First-principles data

When the reaction O-H* + LaCp3 → O-La(C5H5)2* + CpH (LaCp3 = tris(cyclopentadienyl)lanthanum) at a full inhibitor layer of butanethiol (bound by BuSH + OH* → C4H9S* + H2O; 3.3 per nm²), less one molecule per cell, on amorphous HfO2 with 6.7 OH/nm² (10 Pa gas pressure, 1.19 nm² cell) is calculated with transition-state theory on ωB97M-V//r2SCAN+rVV10 (remark: not checked against measurements; one patch of a glass that a learned potential made; with estimated vibrations), the log₁₀ of the net reaction rate per surface site (s⁻¹) at 150 °C, side reactions ignored is 1.1, the log₁₀ of the net reaction rate per surface site (s⁻¹) at 250 °C, side reactions ignored is 3.4 and the log₁₀ of the net reaction rate per surface site (s⁻¹) at 350 °C, side reactions ignored is 3.2.